Relaxed structures from a DFT study of the aqueous cleavage of the Si-O bond of SiF3-OGe(OH)3 (a cluster model of SiGe's oxide) by water; 3 further explicit waters

They can include metastable forms and fragments. Learned potentials proposed many of the starting structures.

The products' complex (3 F, 1 Ge, 11 H, 8 O and 1 Si atoms, singlet), relaxed in B3LYP-D4 in a continuum of water:
24
pbc="F F F"
O 0.539 3.111 -2.779
Ge 0.582 1.843 -1.547
O 1.631 0.623 -2.263
O 1.196 2.447 0.025
O -1.079 1.311 -1.22
Si 0.782 -2.078 0.391
F -0.492 -3.113 0.012
F 1.498 -3.258 1.261
F 1.966 -0.988 0.852
O -2.901 -1.27 1.151
O 0.204 1.147 2.19
O 1.189 -1.856 -1.21
O -0.363 -1.054 1.166
H 0.09 3.916 -2.475
H -0.604 1.605 2.47
H 2.162 2.549 0.043
H -3.264 -1.343 0.253
H 0.647 -2.353 -1.842
H -1.378 -1.209 1.142
H 0.575 1.688 1.446
H -3.234 -2.053 1.62
H 1.507 -0.276 -1.864
H -0.116 -0.128 1.616
H -1.137 0.738 -0.436

An intermediate (3 F, 1 Ge, 11 H, 8 O and 1 Si atoms, singlet), relaxed in B3LYP-D4 in a continuum of water:
24
pbc="F F F"
O 2.934 1.944 0.761
Ge 1.368 1.182 1.111
O 1.513 0.614 2.785
O 0.054 2.383 0.933
O 0.94 -0.07 -0.019
Si 0.636 -1.742 0.07
F 2.167 -2.214 -0.4
F 0.06 -3.321 0.006
F 0.992 -1.886 1.717
O -1.204 0.413 -2.551
O -2.085 1.069 -0.052
O -1.162 -1.307 0.563
O 0.123 -1.621 -1.731
H 2.932 2.434 -0.078
H 1.336 -0.347 2.797
H 0.13 3.153 1.52
H -1.596 0.779 -1.722
H -0.63 1.113 -2.899
H -1.443 1.691 0.371
H -2.972 1.331 0.239
H -1.832 -1.991 0.404
H -1.555 -0.407 0.328
H -0.319 -2.409 -2.086
H -0.385 -0.792 -2.064
